Simulation summary

[r2SCAN, with independent particles] Heusler Ru2TaAl: film's extinction coefficient k at 248 nm = 3.08, film's refractive index n at 248 nm = 2.06
[r2SCAN, with independent particles] WRuB4 (Pmma): film's extinction coefficient k at 248 nm = 2.47, film's refractive index n at 248 nm = 2.98
[r2SCAN+rVV10 with the gap of HSE06, with independent particles] ScHfIrPtSb2 (R3m): film's extinction coefficient k at 248 nm = 2.03, film's refractive index n at 248 nm = 2.89
[r2SCAN with the gap of HSE06, with independent particles] Cu3GaTe2I2 (P-4m2): film's extinction coefficient k at 248 nm = 1.70, film's refractive index n at 248 nm = 2.88
[r2SCAN with the gap of HSE06, with independent particles] MgHg2Te3 (Imm2): film's extinction coefficient k at 248 nm = 1.04, film's refractive index n at 248 nm = 2.41
[r2SCAN with the gap of HSE06, with independent particles] La3BiS6 (Pmn21): film's extinction coefficient k at 248 nm = 1.95, film's refractive index n at 248 nm = 2.58
[r2SCAN, with independent particles] MgTi2N3 (C2/m): film's extinction coefficient k at 248 nm = 1.45, film's refractive index n at 248 nm = 2.94
[r2SCAN with the gap of HSE06, with independent particles] Sr6Ca2MgTe9 (P-3m1): film's extinction coefficient k at 248 nm = 1.55, film's refractive index n at 248 nm = 2.73